First-principles data

Ca3Ag7Zn4 (space group C2/m) | r2SCAN meta-GGA | bare conduction-electron plasma energy E_p 4.89 eV | minimum unscreened ħω_p over polarizations 4.16 eV | position of the lowest plasmon resonance 4.15 eV | spectral width of the transmission window above the plasmon 0.00 eV | negative of the ratio of the real to the imaginary part of the permittivity at 633 nm 1.7 | opaque-surface solar absorptance α_sol 20 %
Pd2RhSe6 (space group C2/m) | r2SCAN+rVV10 | bare conduction-electron plasma energy E_p 2.57 eV | minimum unscreened ħω_p over polarizations 1.24 eV | position of the lowest plasmon resonance 20.14 eV | opaque-surface solar absorptance α_sol 48 % | daylight transmittance of a 10 nm film 24 % | width of the photon-energy range with hyperbolic dispersion 0.00 eV
Co4 Mn3 Ti1 (space group No. 229) | r2SCAN meta-GGA | bare conduction-electron plasma energy E_p 4.28 eV | position of the lowest plasmon resonance 9.37 eV | opaque-surface solar absorptance α_sol 47 % | daylight transmittance of a 10 nm film 18 % | mean imaginary part of the interband dielectric function from 800 to 2500 nm 19
Ge1 Pd2 Si1 Y1 (space group No. 107) | r2SCAN meta-GGA | bare conduction-electron plasma energy E_p 5.48 eV | minimum unscreened ħω_p over polarizations 4.63 eV | position of the lowest plasmon resonance 14.80 eV | negative of the ratio of the real to the imaginary part of the permittivity at 633 nm 0.46 | opaque-surface solar absorptance α_sol 40 % | daylight transmittance of a 10 nm film 45 %
HfNb3Mo2 (space group P4/mmm) | r2SCAN meta-GGA | bare conduction-electron plasma energy E_p 5.75 eV | minimum unscreened ħω_p over polarizations 4.25 eV | position of the lowest plasmon resonance 12.12 eV | negative of the ratio of the real to the imaginary part of the permittivity at 633 nm 0.15 | opaque-surface solar absorptance α_sol 34 % | daylight transmittance of a 10 nm film 15 %
Cu2 Hf1 Mg1 (space group No. 123) | r2SCAN meta-GGA | bare conduction-electron plasma energy E_p 5.43 eV | position of the lowest plasmon resonance 12.41 eV | negative of the ratio of the real to the imaginary part of the permittivity at 633 nm 0.63 | opaque-surface solar absorptance α_sol 40 % | daylight transmittance of a 10 nm film 37 % | width of the photon-energy range with hyperbolic dispersion 0.00 eV
La1 N2 Sr2 (space group No. 166) | r2SCAN+rVV10 | bare conduction-electron plasma energy E_p 2.15 eV | minimum unscreened ħω_p over polarizations 0.34 eV | position of the lowest plasmon resonance 0.95 eV | threshold photon energy ħω_ib for interband absorption 1.19 eV | spectral width of the transmission window above the plasmon 0.24 eV | opaque-surface solar absorptance α_sol 74 %
Co2 Fe5 (space group No. 139) | r2SCAN meta-GGA | bare conduction-electron plasma energy E_p 6.24 eV | minimum unscreened ħω_p over polarizations 6.14 eV | position of the lowest plasmon resonance 7.04 eV | negative of the ratio of the real to the imaginary part of the permittivity at 633 nm 0.22 | opaque-surface solar absorptance α_sol 37 % | daylight transmittance of a 10 nm film 25 %
MgPt5As (space group P4/mmm) | r2SCAN meta-GGA | bare conduction-electron plasma energy E_p 4.34 eV | negative of the ratio of the real to the imaginary part of the permittivity at 633 nm 0.07 | opaque-surface solar absorptance α_sol 37 % | daylight transmittance of a 10 nm film 12 % | mean imaginary part of the interband dielectric function from 800 to 2500 nm 31
Cu1 F2 Sr2 Te2 (space group No. 115) | r2SCAN meta-GGA | bare conduction-electron plasma energy E_p 2.23 eV | minimum unscreened ħω_p over polarizations 0.20 eV | position of the lowest plasmon resonance 1.54 eV | spectral width of the transmission window above the plasmon 0.68 eV | opaque-surface solar absorptance α_sol 69 % | daylight transmittance of a 10 nm film 90 %
NbRhPdCu (space group I-4m2) | r2SCAN meta-GGA | bare conduction-electron plasma energy E_p 4.85 eV | minimum unscreened ħω_p over polarizations 4.41 eV | position of the lowest plasmon resonance 11.01 eV | opaque-surface solar absorptance α_sol 43 % | daylight transmittance of a 10 nm film 15 % | width of the photon-energy range with hyperbolic dispersion 0.00 eV
Y6SbAs2Se3 (space group C2/m) | r2SCAN+rVV10 | bare conduction-electron plasma energy E_p 4.05 eV | minimum unscreened ħω_p over polarizations 3.54 eV | position of the lowest plasmon resonance 1.60 eV | spectral width of the transmission window above the plasmon 0.03 eV | opaque-surface solar absorptance α_sol 55 % | daylight transmittance of a 10 nm film 68 %
Ba2MgSn7 (space group P-4m2) | r2SCAN meta-GGA | bare conduction-electron plasma energy E_p 3.63 eV | minimum unscreened ħω_p over polarizations 2.25 eV | position of the lowest plasmon resonance 11.16 eV | opaque-surface solar absorptance α_sol 38 % | daylight transmittance of a 10 nm film 17 % | width of the photon-energy range with hyperbolic dispersion 0.00 eV
Ag1 Mg3 Pt2 (space group No. 65) | r2SCAN meta-GGA | bare conduction-electron plasma energy E_p 6.75 eV | minimum unscreened ħω_p over polarizations 5.25 eV | position of the lowest plasmon resonance 14.51 eV | negative of the ratio of the real to the imaginary part of the permittivity at 633 nm 1.0 | opaque-surface solar absorptance α_sol 25 % | daylight transmittance of a 10 nm film 31 %
Mg3Au2Zn4 (space group C2/m) | r2SCAN meta-GGA | bare conduction-electron plasma energy E_p 7.25 eV | minimum unscreened ħω_p over polarizations 6.42 eV | position of the lowest plasmon resonance 10.94 eV | negative of the ratio of the real to the imaginary part of the permittivity at 633 nm 1.0 | opaque-surface solar absorptance α_sol 21 % | daylight transmittance of a 10 nm film 23 %
Mn2 Ti3 (space group No. 123) | r2SCAN meta-GGA | bare conduction-electron plasma energy E_p 4.28 eV | minimum unscreened ħω_p over polarizations 2.47 eV | position of the lowest plasmon resonance 9.74 eV | opaque-surface solar absorptance α_sol 43 % | daylight transmittance of a 10 nm film 26 % | width of the photon-energy range with hyperbolic dispersion 0.00 eV
Al1 C1 Mg1 (space group No. 166) | r2SCAN+rVV10 | bare conduction-electron plasma energy E_p 2.64 eV | minimum unscreened ħω_p over polarizations 2.00 eV | position of the lowest plasmon resonance 17.39 eV | threshold photon energy ħω_ib for interband absorption 0.39 eV | opaque-surface solar absorptance α_sol 57 % | daylight transmittance of a 10 nm film 59 %
Fe2 Pd1 Rh5 (space group No. 139) | r2SCAN meta-GGA | bare conduction-electron plasma energy E_p 5.62 eV | minimum unscreened ħω_p over polarizations 5.44 eV | position of the lowest plasmon resonance 8.59 eV | negative of the ratio of the real to the imaginary part of the permittivity at 633 nm 0.50 | opaque-surface solar absorptance α_sol 26 % | daylight transmittance of a 10 nm film 10 %
ruthenium monoboride (space group No. 71) | r2SCAN meta-GGA | bare conduction-electron plasma energy E_p 5.89 eV | minimum unscreened ħω_p over polarizations 3.29 eV | position of the lowest plasmon resonance 14.74 eV | opaque-surface solar absorptance α_sol 46 % | daylight transmittance of a 10 nm film 42 % | width of the photon-energy range with hyperbolic dispersion 1.00 eV
Y2CuIn (space group Fm-3m) | r2SCAN meta-GGA | bare conduction-electron plasma energy E_p 2.88 eV | position of the lowest plasmon resonance 12.31 eV | opaque-surface solar absorptance α_sol 48 % | daylight transmittance of a 10 nm film 30 % | mean imaginary part of the interband dielectric function from 800 to 2500 nm 31
Ga3 Ge1 (space group No. 225) | r2SCAN meta-GGA | bare conduction-electron plasma energy E_p 12.23 eV | position of the lowest plasmon resonance 14.68 eV | negative of the ratio of the real to the imaginary part of the permittivity at 633 nm 2.8 | opaque-surface solar absorptance α_sol 8 % | daylight transmittance of a 10 nm film 7 % | mean imaginary part of the interband dielectric function from 800 to 2500 nm 58
In1 Pt5 Sb1 (space group No. 123) | r2SCAN meta-GGA | bare conduction-electron plasma energy E_p 2.96 eV | minimum unscreened ħω_p over polarizations 2.73 eV | negative of the ratio of the real to the imaginary part of the permittivity at 633 nm 0.22 | opaque-surface solar absorptance α_sol 35 % | daylight transmittance of a 10 nm film 14 % | mean imaginary part of the interband dielectric function from 800 to 2500 nm 52
As1 Rh2 Sr2 (space group No. 15) | r2SCAN meta-GGA | bare conduction-electron plasma energy E_p 1.69 eV | minimum unscreened ħω_p over polarizations 1.16 eV | position of the lowest plasmon resonance 11.20 eV | opaque-surface solar absorptance α_sol 50 % | daylight transmittance of a 10 nm film 32 % | width of the photon-energy range with hyperbolic dispersion 0.00 eV
BaRuGe2 (space group P21/m) | r2SCAN meta-GGA | bare conduction-electron plasma energy E_p 2.76 eV | minimum unscreened ħω_p over polarizations 2.39 eV | position of the lowest plasmon resonance 12.62 eV | opaque-surface solar absorptance α_sol 49 % | daylight transmittance of a 10 nm film 29 % | width of the photon-energy range with hyperbolic dispersion 0.00 eV